DFT results

1. cuprite (Cu2O), Sn incorporated on the Cu sublattice: G₀W₀@r²SCAN + r²SCAN relaxation energies (remark: spin-orbit coupling matters here, and is left out; the carriers probably lie mostly on the host's atoms; not converged with the cell's size; not checked against measurements) transition level above valence band (+1/0) 1.09 eV
2. monoclinic ZnGaInO4 (P2/m), F-H pair (F_{i}–H_{i}), cation-ordered cell, M = 1 μB at charge +1, M = 0 μB at charge 0: DD-r²SCAN (remark: the same atoms are lower as another defect) transition level above valence band (+1/0) 1.16 eV, transition level below conduction band (+1/0) 2.92 eV
3. alpha-quartz GeO2 (P3_121), Ga incorporated on the Ge sublattice: HSE06 hybrid DFT (remark: not converged with the cell's size; the host's gap may be too narrow; not checked against measurements) transition level above valence band (+3/0) 1.57 eV, transition level below conduction band (+3/0) 4.29 eV
4. monolayer puckered SnS (free-standing) containing Zn_Sn: HSE06 hybrid DFT (remark: depends on the cell's size; the defect holds the carrier little better than the perfect sheet does; one charge is never the lowest in HSE06 (negative U); such values missed their lab check) transition level above valence band (+1/0) -0.09 eV, transition level below conduction band (+1/0) 2.32 eV, transition level relative to the vacuum level (+1/0) -5.30 eV
5. monoclinic ordered Ga0.125Al0.875N (Cm), Cr incorporated on the Ga sublattice, atomically ordered alloy: DD-RSH-CAM (remark: less sure for a partly filled d or f shell; this method missed its lab check) transition level above valence band (+1/0) 2.45 eV, transition level below conduction band (+1/0) 3.54 eV, transition level above valence band (0/-1) 3.93 eV, transition level below conduction band (0/-1) 2.05 eV
6. F_S defect in a free-standing 2H-WS2 monolayer: rev-vdW-DF2 (remark: such values missed their lab check) transition level above valence band (+1/0) 0.91 eV, transition level below conduction band (+1/0) 0.96 eV, transition level relative to the vacuum level (+1/0) -5.02 eV, transition level above valence band (0/-1) 1.74 eV, transition level below conduction band (0/-1) 0.12 eV, transition level relative to the vacuum level (0/-1) -4.18 eV
7. Zr-substitutional Re in freestanding ML 1T-ZrS2: HSE06 hybrid DFT (remark: such values missed their lab check) transition level above valence band (+1/0) 0.21 eV, transition level below conduction band (+1/0) 1.84 eV, transition level relative to the vacuum level (+1/0) -6.90 eV, transition level above valence band (0/-1) 1.89 eV, transition level below conduction band (0/-1) 0.16 eV, transition level relative to the vacuum level (0/-1) -5.21 eV
8. Pt_Mo defect in a free-standing 2H-MoTe2 monolayer: rev-vdW-DF2 (remark: such values missed their lab check) transition level above valence band (+2/+1) -0.28 eV, transition level below conduction band (+2/+1) 1.39 eV, transition level relative to the vacuum level (+2/+1) -5.36 eV, transition level above valence band (+1/0) 0.21 eV, transition level below conduction band (+1/0) 0.90 eV, transition level relative to the vacuum level (+1/0) -4.87 eV
9. B4 ZnO, Li in an interstitial position: DD-RSH-CAM + a hydrogenic model with r²SCAN's band mass (remark: a lower state may be missing; the host's gap may be too wide; this method missed its lab check) transition level above valence band (+1/0) 3.91 eV, transition level below conduction band (+1/0) 0.03 eV [experimental value: ZnO (P63mc): defect level below the conduction band 0.05 eV (for Li, donor, interstitial)]
10. alpha-AlF3 (R-3c), Sb incorporated on the Al sublattice: HSE06 hybrid DFT (remark: a charge may not be stable; the host's gap may be too narrow) transition level above valence band (+2/+1) 3.98 eV, transition level below conduction band (+2/+1) 6.55 eV, transition level above valence band (+1/0) 4.07 eV, transition level below conduction band (+1/0) 6.46 eV, transition level above valence band (-2/-3) 10.46 eV, transition level below conduction band (-2/-3) 0.07 eV
11. single Cl adatom on a freestanding 1T-SnS2 monolayer: r²SCAN+rVV10 + spin-orbit coupling (remark: one charge is never the lowest in HSE06 (negative U); such values missed their lab check) transition level above valence band (+1/0) 1.25 eV, transition level below conduction band (+1/0) 0.70 eV, transition level relative to the vacuum level (+1/0) -5.86 eV, transition level above valence band (0/-1) 1.39 eV, transition level below conduction band (0/-1) 0.57 eV, transition level relative to the vacuum level (0/-1) -5.72 eV
12. N on O's site in amorphous In-Zn oxide (In:Zn = 2:1), at an O site originally bonded to In at 2.04 Å, In at 2.05 Å, In at 2.11 Å: HSE06 hybrid DFT (remark: a learned potential made the glass; not checked against measurements, and a related check on crystals missed; one site in one model; includes a lasting rearrangement of the glass) transition level above valence band (+1/-1) 1.32 eV
13. monoclinic HfO2 (P21/c), C on O's site next to F on O's site, in its lowest form at each charge: DD-r²SCAN (remark: its two charges lie on unlike sites or axes; not checked against measurements) transition level above valence band (+2/-1) 3.22 eV, pressure coefficient of the transition level's height above the valence band (+2/-1) 15 meV/GPa, pressure coefficient of the transition level's depth below the conduction band (+2/-1) -7 meV/GPa
14. Nb_S defect in a free-standing 2H-MoS2 monolayer: HSE06 hybrid DFT (remark: such values missed their lab check) transition level above valence band (+1/0) 0.94 eV, transition level below conduction band (+1/0) 1.29 eV, transition level relative to the vacuum level (+1/0) -5.44 eV, transition level above valence band (0/-1) 2.31 eV, transition level below conduction band (0/-1) -0.09 eV, transition level relative to the vacuum level (0/-1) -4.06 eV
15. anatase TiO2 (I41/amd), P on Ti's site: DD-RSH-CAM (remark: this method missed its lab check) transition level above valence band (+1/0) 4.26 eV, transition level below conduction band (+1/0) 0.40 eV
16. diamond cubic Si (Fd-3m), Zn-Ni pair (Zn_{Si}–Ni_{i}), total magnetic moment 2 μB for q = 0 and 1 μB for q = -1: DD-r²SCAN (remark: the spin is unsure) transition level above valence band (0/-1) 0.71 eV, transition level below conduction band (0/-1) 0.44 eV
17. α-quartz SiO2 (P3221), interstitial Cr: DD-RSH-CAM (remark: a lower state may be missing; less sure for a partly filled d or f shell; the carriers may be the host's own; a charge may not be stable; the host's gap may be too wide; this method missed its lab check) transition level above valence band (+4/+3) 0.85 eV, transition level below conduction band (+4/+3) 10.08 eV, transition level above valence band (+3/+2) 1.74 eV, transition level below conduction band (+3/+2) 9.18 eV
18. S-substitutional Ge in freestanding ML 1T-HfS2: r²SCAN+rVV10 (remark: such values missed their lab check) transition level above valence band (0/-1) 1.47 eV, transition level below conduction band (0/-1) 0.16 eV, transition level relative to the vacuum level (0/-1) -5.24 eV, transition level above valence band (-1/-2) 1.82 eV, transition level below conduction band (-1/-2) -0.20 eV, transition level relative to the vacuum level (-1/-2) -4.89 eV
19. diamond (C), Hf on a lattice site: DD-RSH-CAM (remark: not converged with the cell's size; spin-orbit coupling matters here, and is left out; less sure for a partly filled d or f shell) transition level above valence band (0/-1) 5.08 eV, transition level below conduction band (0/-1) 0.48 eV
20. interstitial O in amorphous In-Ga-Zn oxide (In:Ga:Zn = 1:4:1), at a site where it rests at charge 0 as a peroxide ion, with O bonded to Ga at 1.96 Å, In at 2.28 Å, and O bonded to Ga at 1.97 Å, Ga at 2.11 Å: r2SCAN meta-GGA (remark: a learned potential made the glass; not checked against measurements, and a related check on crystals missed; one site in one model) transition level above valence band (0/-2) 0.86 eV
21. an extra Zn atom in amorphous SiOₓ with x = 1.5, mean over cells' lowest sites: DD-PBE0 on r²SCAN geometries (remark: not checked against measurements; the glass is a bond-switching model) transition level above valence band (+2/0) 1.86 eV
22. a vacancy of Sb in free-standing monolayer antimonene (buckled honeycomb): HSE06 hybrid DFT (remark: such values missed their lab check) transition level above valence band (0/-1) 1.47 eV, transition level below conduction band (0/-1) 0.33 eV, transition level relative to the vacuum level (0/-1) -3.77 eV
23. β-Si3N4 (P63/m), interstitial H, net spin 0 μB at charge +1 and 1 μB at charge 0, in a metastable form at charge 0: r2SCAN meta-GGA (remark: one charge is never the lowest (negative U); this method missed its lab check) transition level above valence band (+1/0) 4.58 eV, transition level below conduction band (+1/0) 0.40 eV
24. theta-Al2O3, F-vacancy pair (F_{O}–V_{Al}), most stable geometry for each charge state: HSE06 hybrid DFT (remark: not checked against measurements) transition level above valence band (-1/-2) 1.81 eV, pressure coefficient of the transition level's height above the valence band (-1/-2) 6 meV/GPa, pressure coefficient of the transition level's depth below the conduction band (-1/-2) 39 meV/GPa